Simulation summary

rev-vdW-DF2 run on Ga7AlTe3Se5 (P3m1) finished: atomic volume = 27.1 Å³/atom
HISS run on CdCo₆Hg₂Si₃ (Cmmm) finished: calculated electronic band gap = 0.00 eV